Task: estimate the PBEsol+D3(BJ) result for In3AlSb2As2 (Amm2) (remark: doubtful: it includes the strain energy of another functional's geometry).
Answer: mixing enthalpy with respect to Amm2 In₃AlSb₄ and Amm2 In₃AlAs₄ 22.53 meV/atom